First-principles data

DD-PBE0 on HSE06 geometries run on monoclinic HfO2 (P21/c), Ca on Hf's site next to N on O's site, charge 0, spin 1/2, on the O site with 3 Hf at a mean 2.08 Å, about C1 symmetry, nucleus: Ca with 6 O at 2.18 to 2.38 Å and 1 N at 2.43 Å, part of the defect, 2.43 Å from the atom with the most spin (remark: the isotropic part lacks core polarization) finished: A_iso(⁴³Ca) = -0.56 MHz, anisotropic ⁴³Ca hyperfine constant b (A∥ = a + 2b) = -1.69 MHz